Simulation summary

| Crystal | Space group | System | Method | (-1/0) CTL above the VBM [eV] | (-1/0) CTL below the CBM [eV] |
|---|---|---|---|---|---|
| chalcopyrite N2SnZn | I-42d, No. 122 | Li(Zn) center | DD-RSH-CAM | 0.05 | 1.20 |